{"compound": "HfN", "space_group": "Fm-3m", "system": "dissolved Zr, rich limits set by the pure elements or spontaneous vacancies, ignoring other compounds", "method": "optB86b-vdW on r2SCAN geometries", "remark": "the same calculation in r2SCAN missed its lab check", "equilibrium Ea for Hf-vacancy-assisted diffusion from the ground-state site, Hf-rich [eV]": 6.43, "equilibrium activation energy for diffusion by the Hf vacancy mechanism, relative to its most stable site (N-rich limit) [eV]": 4.78}
{"compound": "cubic HfC (hafnium carbide)", "space_group": "Fm-3m", "system": "dissolved Li, chemical-potential range limited by precipitation of the pure elements or by vacancies forming spontaneously, without other compounds as competing phases", "method": "PBEsol on r2SCAN geometries", "remark": "the same calculation in r2SCAN missed its lab check", "equilibrium Ea for Hf-vacancy-assisted diffusion from the ground-state site, Hf-rich [eV]": 12.27, "equilibrium activation energy for diffusion by the Hf vacancy mechanism, relative to its most stable site (C-rich limit) [eV]": 9.84}